{"compound": "KBa₃Ru₂O₉", "space_group": "P6₃/mmc", "method": "PBE", "lowest optical phonon at the zone centre (negative if imaginary) [cm⁻¹]": -62.92}
{"compound": "SrCa₂CO", "space_group": "P3m1", "method": "SevenNet-l3i5 (machine-learned potential)", "lowest optical phonon at the zone centre (negative if imaginary) [cm⁻¹]": 72.40}
{"compound": "GeSc2Te4", "space_group": "I-4m2", "method": "SevenNet-0 (machine-learned potential)", "lowest optical phonon at the zone centre (negative if imaginary) [cm⁻¹]": 17.02}
{"compound": "beta-Si3N4", "space_group": "P63/m", "system": "-1% uniaxial strain along [1-100]", "method": "r2SCAN", "lowest optical phonon at the zone centre (negative if imaginary) [cm⁻¹]": 181.5}
{"compound": "fluorite cadmium fluoride", "system": "+2.4% biaxial strain in the (111) plane", "measured": "unstrained CdF2 (C1 (fluorite), Fm-3m): refractive index = 1.56 (at 589 nm); unstrained CdF2 (fluorite, Fm-3m): electronic permittivity = 2.4 (80 K)", "method": "PBE", "lowest optical phonon at the zone centre (negative if imaginary) [cm⁻¹]": 171.3, "mean electronic relative permittivity": 2.820, "long-wavelength refractive index (mean over directions)": 1.679, "birefringence (extraordinary less ordinary index)": 0.009}
{"compound": "PtCoAl₄", "space_group": "I422", "method": "RPBE", "lowest optical phonon at the zone centre (negative if imaginary) [cm⁻¹]": 126.9}
{"compound": "Rb2CdSnIBr5", "space_group": "Pmmm", "method": "PET-OMat-S (machine-learned potential)", "lowest optical phonon at the zone centre (negative if imaginary) [cm⁻¹]": -29.24}
{"compound": "TiNbFe₄", "space_group": "F-43m", "method": "SevenNet-0 (machine-learned potential)", "lowest optical phonon at the zone centre (negative if imaginary) [cm⁻¹]": 104.2}
{"compound": "MgZnO2", "space_group": "P3m1", "system": "-3% biaxial strain in the (10-10) plane, other dimensions held", "method": "PBEsol", "lowest optical phonon at the zone centre (negative if imaginary) [cm⁻¹]": 86.55, "mean electronic relative permittivity": 4.032, "long-wavelength refractive index (mean over directions)": 2.008}
{"compound": "WSeTe", "space_group": "P63mc", "system": "+2% uniaxial strain along [11-20], other dimensions held", "method": "PBE+D3(BJ)", "lowest optical phonon at the zone centre (negative if imaginary) [cm⁻¹]": 25.86}
{"compound": "Sn₂AlTaO₆", "space_group": "P4/mmm", "method": "MACE-MPA-0 (machine-learned potential)", "lowest optical phonon at the zone centre (negative if imaginary) [cm⁻¹]": -147.5}
{"compound": "RuAl2", "space_group": "I4/mmm", "system": "-1% uniaxial strain along [100]", "method": "PBEsol", "lowest optical phonon at the zone centre (negative if imaginary) [cm⁻¹]": 253.6}